Simulation summary

Ag2Cu3NiSn2 intermetallic [Pm, no. 6] / PBE / shortest distance from Ni to its first shell of neighbours: 2.678 Å / longest distance from Ni to its first shell of neighbours: 3.111 Å